Simulation summary

## a Si dangling bond (backed by two O and one Si) with added H near the interface of SiO2 on Si(110), 1.4 Å into the amorphous SiO2 from interface 1
r2SCAN meta-GGA results
remark: one site in one model; a lower structure may be missing; the same calculation in HSE06 missed its lab check
binding energy (positive = bound) relative to interstitial H located 7.7 Å into the Si, with the Fermi level at the Si valence band maximum: 2.27 eV
binding energy relative to interstitial H at a depth of 7.7 Å in the Si (positive if bound) with the Fermi level at Si midgap: 2.94 eV
binding energy relative to interstitial H at a depth of 7.7 Å in the Si (positive if bound) with the Fermi level at the Si conduction band minimum: 2.94 eV